Simulation summary

MnFeSe<sub>2</sub> (space group I-42d); DFT-r2SCAN; exchange splitting of the conduction band minimum: 0.40 eV
Cs3NaBr2 (space group P-3m1); r2SCAN+rVV10; total magnetic moment per atom: 0.00 μB per atom
Ti<sub>5</sub>ZnIn<sub>3</sub> (space group P6<sub>3</sub>/mcm); DFT-PBE; total magnetic moment per atom: 0.00 μB per atom
Ba<sub>3</sub>FeS<sub>5</sub> (space group I4/mcm); r2SCAN+rVV10; largest site-resolved magnetic moment: 3.19 Bohr magnetons; net magnetization: 0.20 T; modulus of the electron spin polarization P(E<sub>F</sub>): 100 %; energy of the lowest non-ferromagnetic order relative to the ferromagnetic state: 46 meV per magnetic atom
Sc<sub>4</sub>Ir<sub>5</sub>In (space group P4/m); DFT-PBE; heat of formation: -0.85 eV per atom
Mn<sub>3</sub>RhPt<sub>4</sub> (space group I4/mmm); DFT-r2SCAN; magnetization μ_0M (r2SCAN): 0.36 T
KBaRe2O6 (space group Fm-3m); DFT-r2SCAN; total magnetic moment per atom: 0.00 μB per atom
NbI2Cl2 (space group Immm); r2SCAN+rVV10; theoretical bandgap: 0.00 eV